Calculated properties

compound; symmetry; functional; calculated E_g [eV]
Mg6 W1; Fm-3m, #225; DFT (LDA); 0.00
Ni1 Ru3; P4/mmm, #123; LDA+SOC; 0.00
ordered RbAu3Sn0.5Ge0.5; R3m, #160; DFT-HSE06; 0.25
Pt6 Sn1 Ti1; P4/mmm, #123; vdW-DF; 0.00